DFT results

## Ru(CH2CHCH2)2* → Ru(CH2CHCH2)* + CH2CHCH2* on Ru(0001)
rev-vdW-DF2 results
remark: close to its periodic image, so may depend on the cell's size
Ru-C separation at the saddle point for the dissociating bond: 3.14 Å
ν_imag of the transition state (magnitude, slab frozen): 118 cm⁻¹
net atomic Bader charges summed over the adsorbate in the transition state: -0.61 e